At the r2SCAN+U shifted to the HSE06 gap level, CoMgTeO6 (P312) shows a refractive index at 589 nm (across c) of 2.49 and a refractive index at 589 nm (along c) of 2.18. According to DFT-r2SCAN, Zn2In2Bi (P4/mbm) has a computed band gap with spin-orbit coupling of 0.00 eV. At the DFT-r2SCAN level, IrRh3Ca2Sb4 (P-4m2) shows an electrons per atom (filled shells, Rh 4d) of 8.6, a band centre from the Fermi level (filled shells, Rh 4d) of -2.79 eV, an electrons per atom (filled shells, Ir 5d) of 8.3, a band centre from the Fermi level (filled shells, Ir 5d) of -2.97 eV, an electrons per atom (filled shells, Sb 5s) of 1.6 and a band centre from the Fermi level (filled shells, Sb 5s) of -10.34 eV. At the r2SCAN+U level, Cr7P6O24 (P-1) shows an elastic constant (C44) of 92.1 GPa, an elastic constant (C55) of 52.2 GPa, an elastic constant (C66) of 60.6 GPa, an elastic constant (C14) of -20.5 GPa, an elastic constant (C15) of -12.6 GPa and an elastic constant (C16) of 0.5 GPa. According to DFT-r2SCAN, Zr2YN3 (P-3m1) has a states at the Fermi level per eV per atom of its element (Y 4d) of 0.29, a states at the Fermi level per eV per atom of its element (Zr 4d) of 0.48 and a states at the Fermi level per eV per atom of its element (N 2p) of 0.085. At the DFT-r2SCAN level, Ga3RhSc3 (C2/m) shows an electrons per atom (filled shells, Sc 3d) of 1.7, a band centre from the Fermi level (filled shells, Sc 3d) of -1.59 eV, an electrons per atom (filled shells, Rh 4d) of 8.4, a band centre from the Fermi level (filled shells, Rh 4d) of -2.64 eV, an electrons per atom (filled shells, Ga 4s) of 1.2 and a band centre from the Fermi level (filled shells, Ga 4s) of -6.57 eV. At the DFT-r2SCAN level, Ba2Zn5Ga3 (P-4m2) shows a mean Bader basin volume (Ba) of 26.3 Å³, a mean Bader basin volume (Zn) of 19.9 Å³ and a mean Bader basin volume (Ga) of 22.3 Å³. According to r2SCAN + SOC, Mg2Ga2SeS4 (P-3m1) has a valence spin splitting of 0.00 meV, a valence spin splitting coefficient α of 0.00 eV Å, a conduction spin splitting of 0.00 meV and a conduction spin splitting coefficient α of 0.00 eV Å. At the DFT-r2SCAN level, AuPt6Rh (P4/mmm) shows a permittivity at 633 nm (ε1) of -20 and a permittivity at 633 nm (ε2) of 24. At the r2SCAN+rVV10 level, CuYBaTeSe2 (Cmcm) shows a field gradient Vzz (Ba) of 3.33 ×10²¹ V/m², a field gradient's asymmetry (Ba) of 0.88, a quadrupole coupling size (Ba) of 19.0 MHz, a highest NQR line (Ba) of 10.7 MHz, a field gradient Vzz (Y) of -1.41 ×10²¹ V/m² and a field gradient's asymmetry (Y) of 0.55. According to r2SCAN+rVV10 shifted to the HSE06 gap, Sr2TlKCl6 (R3) has an onset of direct absorption at 1 per μm of 5.50 eV, a computed onset above band gap of 0.02 eV, an onset of direct absorption at 10 per μm of 5.87 eV, a direct absorption at 589 nm of 0.00 per μm and an efficiency of an ideal solar cell 0.5 μm thick by direct absorption of 0.0 %. According to DFT-r2SCAN, Pb3Se2O6I2 (C2/c) has a distance to the next valence band of 0.00 eV.